1. Rb2CrSe3 (Cmcm, orthorhombic), double counting: fixed, kelvin: 600: r2SCAN+DMFT at 600 K with a fixed double counting, paramagnetic band gap of the paramagnetic state from DMFT 0.0 eV, maximum persistent local magnetic moment along one axis in the paramagnetic state (DMFT) 2.32 μ_B, maximum instantaneous local moment along a single axis (DMFT) 2.80 μ_B
2. Ca3Ru2O7 (Cmc21, orthorhombic), u: 4.4, double counting: following, bands: pbesol, kelvin: 600: PBEsol+DMFT at 600 K with U = 4.4 eV, paramagnetic band gap of the paramagnetic state from DMFT 0.0 eV, mass renormalisation factor within DMFT 3.17, electronic specific heat coefficient γ per formula unit from dynamical mean-field theory 104.5 mJ/(mol K²), maximum persistent local magnetic moment along one axis in the paramagnetic state (DMFT) 1.41 μ_B, maximum instantaneous local moment along a single axis (DMFT) 1.94 μ_B
3. Mg2Rh5BeB2 (P4/mbm, tetragonal): PBEsol+DMFT at 600 K with a fixed double counting, paramagnetic band gap of the paramagnetic state from DMFT 0.0 eV, mass renormalisation factor within DMFT 1.11, electronic specific heat coefficient γ per formula unit from dynamical mean-field theory 7.3 mJ/(mol K²), DMFT instantaneous local magnetic moment 1.154 μ_B, long-time local moment from DMFT 0.02 μ_B
4. Ti3Se (I-4, tetragonal): PBEsol+DMFT at 600 K with a fixed double counting, paramagnetic band gap of the paramagnetic state from DMFT 0.0 eV, mass renormalisation factor within DMFT 1.20, electronic specific heat coefficient γ per formula unit from dynamical mean-field theory 9.5 mJ/(mol K²), maximum instantaneous local moment along a single axis (DMFT) 1.67 μ_B, maximum persistent local magnetic moment along one axis in the paramagnetic state (DMFT) 0.17 μ_B
5. Ti3Cu2O (P4132, cubic): r2SCAN+DMFT at 600 K with a fixed double counting, paramagnetic band gap of the paramagnetic state from DMFT 0.0 eV, mass renormalisation factor within DMFT 1.26, electronic specific heat coefficient γ per formula unit from dynamical mean-field theory 15.5 mJ/(mol K²), DMFT instantaneous local magnetic moment 1.61 μ_B, long-time local moment from DMFT 0.25 μ_B
6. calcite-type VBO3 (R-3c), j: 0.2, double counting: following, bands: pbesol, kelvin: 600: PBEsol+DMFT at 600 K with J = 0.2 eV, paramagnetic band gap of the paramagnetic state from DMFT 2.19 eV, maximum persistent local magnetic moment along one axis in the paramagnetic state (DMFT) 1.87 μ_B, maximum instantaneous local moment along a single axis (DMFT) 2.05 μ_B
7. GdNi2B2 (I4/mmm, tetragonal), double counting: fixed, bands: r2scan, kelvin: 600: r2SCAN+DMFT at 600 K with a fixed double counting, paramagnetic band gap of the paramagnetic state from DMFT 0.0 eV, mass renormalisation factor within DMFT 1.12, maximum persistent local magnetic moment along one axis in the paramagnetic state (DMFT) 0.07 μ_B, maximum instantaneous local moment along a single axis (DMFT) 1.06 μ_B
8. Mn2Be3B2 (Cmmm, orthorhombic): PBEsol+DMFT at 600 K with a fixed double counting, paramagnetic band gap of the paramagnetic state from DMFT 0.0 eV, mass renormalisation factor within DMFT 1.47, electronic specific heat coefficient γ per formula unit from dynamical mean-field theory 12.6 mJ/(mol K²), maximum instantaneous local moment along a single axis (DMFT) 1.88 μ_B, long-time local moment from DMFT 0.40 μ_B